Relaxed structures from a DFT study of an ordered monolayer of the amine C8H19N (R-NH2 → RNH2*, R = octyl) on bare monoclinic ZrO2(001)

They can include metastable forms, forms that only their symmetry keeps from distorting, and reference structures, such as a clean host or a free molecule. Many lattices were held, and may come from another functional. Learned potentials proposed many of the starting structures, and made any amorphous part.

A slab (8 C, 19 H, 1 N, 16 O and 8 Zr atoms), relaxed in rev-vdW-DF2 with the first 6 atoms held:
52
Lattice="5.1277 0 0 0 5.2321 0 0 0 42" pbc="T T F"
O 4.068 3.734 1
O 1.314 1.067 1.239
Zr 2.827 5.001 1.897
Zr 0.121 2.426 2.085
O 1.55 3.726 2.686
O 3.697 1.302 2.989
O 3.971 3.986 3.605
O 0.921 1.592 3.999
Zr 2.511 2.828 4.509
Zr 4.816 0.219 4.837
O 1.273 4.207 5.319
O 3.249 1.306 5.78
O 3.648 3.869 6.239
O 0.491 0.983 6.713
Zr 2.108 4.985 7.175
Zr 4.375 2.368 7.533
O 0.893 3.564 7.949
O 2.866 1.239 8.457
O 3.271 3.929 8.967
O 0.13 1.548 9.409
Zr 1.663 2.795 9.845
Zr 4.015 0.199 10.204
O 0.61 4.266 10.698
O 2.834 1.66 11.086
H 3.188 3.326 12.025
N 3.368 4.332 12.234
H 2.471 4.772 12.481
H 0.224 0.977 12.802
H 0.054 3.743 13.059
C 4.332 4.378 13.357
C 4.839 0.545 13.685
H 3.989 1.215 13.915
H 3.88 3.929 14.264
H 1.737 2.343 14.463
H 1.535 5.06 14.607
C 0.685 0.492 14.865
C 1.227 1.848 15.313
H 0.382 2.508 15.591
H 0.184 0.005 15.725
H 3.066 1.121 16.194
H 3.132 3.662 16.241
C 2.19 1.727 16.497
C 2.667 3.068 17.052
H 1.698 1.155 17.308
H 1.793 3.657 17.392
H 4.541 2.349 17.86
H 4.607 4.886 17.976
C 3.664 2.929 18.205
C 4.123 4.277 18.759
H 3.204 2.331 19.013
H 3.269 4.859 19.143
H 4.845 4.157 19.582

A slab (8 C, 19 H, 1 N, 16 O and 8 Zr atoms), relaxed in rev-vdW-DF2 with the first 6 atoms held:
52
Lattice="5.1277 0 0 0 5.2321 0 0 0 42" pbc="T T F"
O 4.068 3.734 1
O 1.314 1.067 1.239
Zr 2.827 5.001 1.897
Zr 0.121 2.426 2.085
O 1.55 3.726 2.686
O 3.697 1.302 2.989
O 3.971 3.986 3.604
O 0.921 1.592 3.998
Zr 2.512 2.827 4.508
Zr 4.817 0.217 4.836
O 1.274 4.207 5.317
O 3.249 1.304 5.779
O 3.65 3.868 6.236
O 0.49 0.981 6.713
Zr 2.112 4.985 7.173
Zr 4.376 2.368 7.53
O 0.892 3.568 7.945
O 2.864 1.244 8.454
O 3.269 3.936 8.961
O 0.129 1.555 9.407
Zr 1.662 2.803 9.841
Zr 4.012 0.207 10.199
O 0.608 4.274 10.692
O 2.833 1.67 11.083
H 3.184 3.343 12.028
N 3.366 4.35 12.231
H 2.472 4.794 12.476
H 0.228 0.995 12.773
H 0.053 3.765 13.055
C 4.333 4.404 13.35
C 4.845 0.574 13.662
H 3.998 1.249 13.889
H 3.885 3.966 14.263
H 1.756 2.372 14.416
H 1.541 5.09 14.583
C 0.697 0.529 14.838
C 1.248 1.886 15.273
H 0.408 2.552 15.549
H 0.198 0.052 15.706
H 3.097 1.173 16.144
H 3.122 3.723 16.212
C 2.215 1.768 16.453
C 2.68 3.109 17.021
H 1.732 1.185 17.262
H 1.802 3.679 17.382
H 4.583 2.423 17.783
H 4.574 4.959 17.971
C 3.695 2.969 18.156
C 4.124 4.313 18.743
H 3.265 2.334 18.953
H 3.259 4.855 19.159
H 4.863 4.189 19.549

A slab (8 C, 19 H, 1 N, 16 O and 8 Zr atoms), relaxed in rev-vdW-DF2 with the first 6 atoms held:
52
Lattice="5.1277 0 0 0 5.2321 0 0 0 42" pbc="T T F"
O 4.068 3.734 1
O 1.314 1.067 1.239
Zr 2.827 5.001 1.897
Zr 0.121 2.426 2.085
O 1.55 3.726 2.686
O 3.697 1.302 2.989
O 3.967 3.986 3.609
O 0.925 1.588 3.992
Zr 2.505 2.833 4.514
Zr 4.814 0.225 4.834
O 1.261 4.203 5.33
O 3.252 1.311 5.776
O 3.64 3.877 6.246
O 0.503 1.011 6.699
Zr 2.106 4.998 7.181
Zr 4.381 2.377 7.532
O 0.87 3.605 7.978
O 2.874 1.258 8.446
O 3.254 3.952 8.976
O 0.157 1.528 9.395
Zr 1.661 2.803 9.854
Zr 4.017 0.213 10.21
O 0.578 4.237 10.768
O 2.867 1.697 11.05
H 2.182 4.344 12.037
N 3.193 4.471 12.245
H 3.6 3.534 12.369
H 5.108 1.092 12.91
H 2.614 0.933 13.284
C 3.275 0.072 13.466
C 4.671 0.588 13.795
H 0.221 4.98 14.042
H 2.875 4.748 14.337
H 1.292 2.667 14.597
H 3.913 2.409 14.667
C 4.584 1.577 14.961
C 0.786 2.155 15.439
H 1.461 1.333 15.747
H 4.081 1.084 15.818
H 5.092 3.975 16.275
H 2.489 4.175 16.355
C 0.606 3.134 16.602
C 1.915 3.684 17.165
H 0.047 2.631 17.416
H 2.548 2.845 17.516
H 1.076 0.281 17.957
H 3.598 0.521 18.076
C 1.712 4.679 18.309
C 3.026 5.231 18.861
H 1.145 4.188 19.121
H 3.664 4.42 19.247
H 2.856 0.713 19.682

A slab (16 C, 38 H, 2 N, 48 O and 24 Zr atoms), relaxed in rev-vdW-DF2 with the first 18 atoms held:
128
Lattice="-10.2553 5.2321 0 -5.1277 -5.2321 0 0 0 42" pbc="T T F"
O -11.315 -1.499 1
O -6.187 -1.498 1
O -11.315 3.734 1
O -14.069 1.067 1.239
O -8.942 1.067 1.239
O -3.814 1.067 1.239
Zr -12.556 -0.231 1.897
Zr -7.429 -0.231 1.897
Zr -2.301 -0.231 1.897
Zr -5.007 -2.806 2.085
Zr -10.134 2.426 2.085
Zr -5.007 2.426 2.085
O -8.705 -1.506 2.686
O -3.577 -1.506 2.686
O -8.705 3.726 2.686
O -6.558 -3.93 2.989
O -11.686 1.302 2.989
O -6.558 1.302 2.989
O -11.411 -1.256 3.603
O -6.283 -1.245 3.613
O -11.409 3.998 3.573
O -4.212 -3.641 3.992
O -9.319 1.576 3.987
O -4.208 1.57 4.017
Zr -7.721 -2.442 4.516
Zr -2.612 -2.405 4.477
Zr -7.734 2.814 4.509
Zr -5.454 -5.005 4.839
Zr -10.541 0.202 4.814
Zr -5.439 0.199 4.868
O -8.994 -1.089 5.338
O -8.989 4.203 5.313
O -3.873 -1.059 5.363
O -12.114 1.285 5.708
O -7.041 -3.975 5.793
O -7.021 1.269 5.785
O -1.464 -1.37 6.124
O -11.744 -1.404 6.242
O -6.599 -1.414 6.24
O -4.628 -4.192 6.719
O -9.744 0.968 6.685
O -4.673 0.969 6.806
Zr -8.154 -0.32 7.145
Zr -13.233 -0.178 7.102
Zr -2.986 -0.267 7.164
Zr -10.928 2.446 7.435
Zr -5.939 2.344 7.582
Zr -5.818 -2.82 7.688
O -9.504 -1.614 8.023
O -9.372 3.733 7.96
O -4.224 -1.606 8.083
O -12.432 1.307 8.32
O -7.561 1.292 8.412
O -7.486 -3.964 8.528
O -1.748 -1.3 8.709
O -7.029 -1.283 8.884
O -12.153 -1.24 9.018
O -10.13 1.748 9.391
O -5.049 -3.562 9.561
O -5.257 1.617 9.668
Zr -3.195 -2.649 9.775
Zr -8.591 -2.509 9.817
Zr -8.838 3.199 9.93
Zr -11.076 0.132 10.11
Zr -6.961 0.469 10.209
Zr -1.444 0.152 10.281
O -8.979 -0.634 10.597
O -12.489 1.187 10.932
O -10.044 4.384 10.918
O -2.972 -1.072 10.981
O -7.471 -3.448 11.164
O -7.788 1.981 11.179
H -4.796 -0.942 11.529
H -6.213 -1.84 11.666
N -5.818 -0.882 11.746
H -6.727 3.368 12.11
N -11.255 -1.022 12.196
H -10.296 -1.349 12.37
H -10.309 1.33 12.525
H -4.983 1.451 12.526
H -12.671 0.263 13.025
C -5.974 -0.363 13.137
C -11.692 -0.144 13.312
H -7.009 0.01 13.262
H -3.948 0.332 13.396
C -4.969 0.755 13.389
H -9.838 3.597 13.427
C -10.693 0.996 13.509
H -12.14 2.577 13.589
H -5.832 -1.177 13.869
H -9.124 -2.028 14.057
H -9.805 0.633 14.061
H -11.814 -0.726 14.244
H -14.579 0.777 14.247
C -11.298 2.211 14.207
H -1.469 -0.271 14.336
C -10.29 3.345 14.405
H -6.227 2.033 14.595
C -5.238 1.537 14.672
C -9.282 -2.655 14.958
C -0.659 -0.626 15.004
H -8.321 -3.176 15.122
H -9.466 2.997 15.06
C -4.777 -4.729 15.219
H -6.167 -3.081 15.192
H -3.843 -2.059 15.221
H -11.727 1.913 15.184
H -8.337 -0.145 15.406
H -5.313 0.841 15.528
C -5.379 -3.478 15.86
H -14.201 0.134 15.852
H -10.576 -1.269 15.998
H -1.143 -0.875 15.97
C -4.348 -2.385 16.145
C -9.588 -1.746 16.15
C -8.539 -0.653 16.369
H -4.812 -1.499 16.608
H -7.79 2.055 16.601
H -7.579 -1.115 16.672
H -5.893 -3.759 16.798
H -3.566 -2.75 16.833
H -9.686 -2.355 17.069
H -9.932 0.822 17.106
C -8.955 0.395 17.402
C -7.933 1.52 17.556
H -6.949 1.127 17.861
H -8.246 2.259 18.309
H -9.12 -0.099 18.377

A slab (16 C, 38 H, 2 N, 48 O and 24 Zr atoms), relaxed in rev-vdW-DF2 with the first 18 atoms held:
128
Lattice="-10.2553 5.2321 0 -5.1277 -5.2321 0 0 0 42" pbc="T T F"
O -11.315 -1.499 1
O -6.187 -1.498 1
O -11.315 3.734 1
O -14.069 1.067 1.239
O -8.942 1.067 1.239
O -3.814 1.067 1.239
Zr -12.556 -0.231 1.897
Zr -7.429 -0.231 1.897
Zr -2.301 -0.231 1.897
Zr -5.007 -2.806 2.085
Zr -10.134 2.426 2.085
Zr -5.007 2.426 2.085
O -8.705 -1.506 2.686
O -3.577 -1.506 2.686
O -8.705 3.726 2.686
O -6.558 -3.93 2.989
O -11.686 1.302 2.989
O -6.558 1.302 2.989
O -11.409 -1.245 3.607
O -6.285 -1.236 3.584
O -11.411 3.976 3.605
O -4.194 -3.651 3.99
O -9.334 1.571 4.013
O -4.206 1.587 3.988
Zr -7.74 -2.409 4.486
Zr -2.608 -2.416 4.51
Zr -7.729 2.801 4.511
Zr -5.413 -5.03 4.819
Zr -5.456 0.231 4.835
Zr -10.566 0.2 4.862
O -3.864 -1.027 5.316
O -8.985 4.165 5.333
O -9.007 -1.075 5.374
O -6.984 -3.943 5.722
O -12.14 1.277 5.785
O -7.03 1.272 5.777
O -11.721 -1.393 6.224
O -6.596 -1.366 6.158
O -1.49 -1.4 6.245
O -4.62 -4.259 6.694
O -4.618 1.054 6.709
O -9.792 0.96 6.785
Zr -2.993 -0.196 7.111
Zr -13.275 -0.297 7.167
Zr -8.124 -0.266 7.173
Zr -5.81 -2.809 7.457
Zr -11.052 2.341 7.574
Zr -5.821 2.445 7.625
O -4.249 -1.523 7.969
O -9.456 3.57 7.981
O -9.37 -1.572 8.134
O -7.335 -3.934 8.334
O -12.656 1.298 8.438
O -7.404 1.261 8.472
O -6.916 -1.317 8.782
O -12.157 -1.271 8.852
O -1.867 -1.264 9.025
O -5.017 -3.545 9.391
O -4.99 1.627 9.515
O -10.268 1.559 9.631
Zr -8.318 -2.697 9.786
Zr -8.539 2.75 9.815
Zr -3.642 -2.163 9.917
Zr -0.831 0.087 10.175
Zr -6.39 0.191 10.194
Zr -11.88 0.437 10.253
O -9.174 4.483 10.605
O -4.827 -0.903 10.873
O -7.368 -3.997 10.983
O -7.383 1.729 11.099
O -12.848 1.914 11.182
N -8.05 -1.083 11.266
H -8.902 -0.5 11.269
O -11.251 -0.905 11.562
H -11.428 -1.869 11.661
H -11.964 3.402 12.229
N -1.055 -1.029 12.288
H -10.371 3.796 12.392
H -5.453 -3.669 12.695
C -7.631 -1.268 12.682
H -9.12 1.015 12.738
H -7.324 -2.318 12.81
H -6.729 -0.657 12.905
H -2.337 0.261 13.332
H -9.643 -1.47 13.415
C -1.337 -0.178 13.471
C -5.416 -4.31 13.598
H -14.659 0.48 13.621
H -8.153 3.304 13.564
C -8.731 -0.909 13.681
C -9.043 0.593 13.757
H -4.827 -1.647 13.921
H -6.986 1.198 14.107
H -10.031 0.739 14.227
H -1.356 -0.796 14.389
H -12.367 0.309 14.546
C -7.989 1.378 14.54
C -8.234 2.887 14.587
H -8.415 -1.258 14.682
C -5.644 -3.434 14.828
H -6.701 -3.108 14.849
C -4.744 -2.198 14.879
H -9.271 3.08 14.933
H -3.685 -2.511 14.96
H -4.39 0.569 15.146
H -11.345 -1.858 15.197
C -7.252 3.609 15.512
C -12.557 -0.105 15.554
H -7.953 0.985 15.576
H -5.499 -4.037 15.747
H -13.612 0.13 15.79
C -5.105 -1.269 16.039
H -6.177 -1.003 15.963
C -4.281 0.016 16.101
H -3.206 -0.235 16.19
H -9.098 -2.43 16.418
H -10.59 0.335 16.399
H -7.358 3.202 16.537
C -11.651 0.572 16.583
H -11.758 1.669 16.562
H -4.998 -1.817 16.995
H -5.758 1.18 17.162
C -8.991 -3.022 17.341
C -4.687 0.926 17.262
H -7.918 -3.244 17.47
H -11.891 0.231 17.603
H -9.307 -2.386 18.182
H -4.593 0.365 18.209

A slab (16 C, 38 H, 2 N, 48 O and 24 Zr atoms), relaxed in rev-vdW-DF2 with the first 18 atoms held:
128
Lattice="-10.2553 5.2321 0 -5.1277 -5.2321 0 0 0 42" pbc="T T F"
O -11.315 -1.499 1
O -6.187 -1.498 1
O -11.315 3.734 1
O -14.069 1.067 1.239
O -8.942 1.067 1.239
O -3.814 1.067 1.239
Zr -12.556 -0.231 1.897
Zr -7.429 -0.231 1.897
Zr -2.301 -0.231 1.897
Zr -5.007 -2.806 2.085
Zr -10.134 2.426 2.085
Zr -5.007 2.426 2.085
O -8.705 -1.506 2.686
O -3.577 -1.506 2.686
O -8.705 3.726 2.686
O -6.558 -3.93 2.989
O -11.686 1.302 2.989
O -6.558 1.302 2.989
O -11.419 -1.245 3.617
O -6.291 -1.244 3.611
O -11.416 3.983 3.605
O -4.198 -3.648 3.984
O -9.329 1.587 3.992
O -4.205 1.592 3.992
Zr -7.758 -2.393 4.512
Zr -2.624 -2.398 4.51
Zr -7.754 2.835 4.52
Zr -5.442 -5.007 4.825
Zr -10.57 0.228 4.836
Zr -5.451 0.233 4.834
O -9.002 -1.03 5.341
O -3.871 -1.024 5.323
O -9.002 4.194 5.342
O -6.998 -3.912 5.764
O -12.128 1.314 5.771
O -7.005 1.319 5.781
O -1.489 -1.351 6.238
O -6.621 -1.336 6.245
O -11.747 -1.35 6.27
O -4.617 -4.21 6.675
O -9.747 1.02 6.702
O -4.629 1.015 6.702
Zr -13.283 -0.227 7.188
Zr -8.161 -0.237 7.197
Zr -3.026 -0.234 7.169
Zr -5.862 -2.836 7.499
Zr -11.006 2.381 7.528
Zr -5.877 2.375 7.547
O -9.379 -1.642 7.998
O -4.254 -1.623 7.962
O -9.415 3.643 8.017
O -7.366 -3.965 8.427
O -12.493 1.256 8.431
O -7.385 1.252 8.458
O -12.158 -1.279 9.013
O -6.995 -1.3 8.991
O -1.889 -1.283 8.958
O -4.944 -3.701 9.334
O -10.097 1.528 9.398
O -4.979 1.534 9.411
Zr -8.565 -2.473 9.869
Zr -3.46 -2.405 9.869
Zr -8.641 2.834 9.892
Zr -1.065 0.238 10.121
Zr -11.352 0.201 10.221
Zr -6.259 0.217 10.215
O -9.627 -1.028 10.736
O -4.579 -0.997 10.719
O -9.8 4.232 10.813
O -12.554 1.641 11.036
O -7.381 -3.701 11.088
O -7.448 1.704 11.07
H -8.006 -0.902 12.114
H -7.155 3.406 12.088
N -6.983 -0.788 12.235
H -6.574 -1.73 12.302
N -12.054 -0.83 12.274
H -12.931 -0.346 12.503
H -9.783 0.67 12.673
H -5.208 1.363 12.851
H -9.765 3.038 13.03
H -10.416 -1.649 13.251
H -14.707 0.331 13.31
H -11.955 1.871 13.296
C -11.123 -0.829 13.436
H -4.582 -0.157 13.501
C -6.761 -0.013 13.482
H -7.499 0.803 13.475
C -10.34 0.463 13.61
C -5.373 0.599 13.637
H -1.496 -0.805 13.662
H -3.963 -2.38 13.922
C -11.134 1.703 14.014
C -10.226 2.932 14.03
H -6.256 -3.431 14.167
C -15.079 0.196 14.344
H -11.681 -1.067 14.363
H -6.976 -0.655 14.355
H -9.563 0.272 14.376
C -10.921 4.246 14.374
H -8.941 -2.47 14.559
H -9.393 2.767 14.744
C -5.422 -3.721 14.835
C -4.393 -2.598 14.915
H -14.195 -0.048 14.967
C -5.291 1.245 15.023
H -11.589 1.547 15.011
H -6.146 1.939 15.143
H -4.834 -1.669 15.308
H -3.145 1.294 15.269
C -3.998 1.992 15.333
H -1.131 -1.057 15.377
H -3.559 -2.875 15.58
H -5.87 -3.884 15.833
H -5.441 0.462 15.79
H -8.051 -0.789 16.264
C -9.161 -2.584 16.717
H -7.04 -2.139 16.793
H -10.114 -2.031 16.831
C -8.002 -1.626 16.986
H -4.049 1.858 17.491
H -6.95 0.808 17.953
C -7.989 -1.057 18.404
H -5.875 -0.52 18.438
H -8.961 -0.572 18.611
C -6.856 -0.056 18.63
H -7.903 -1.888 19.127
H -6.849 0.325 19.662
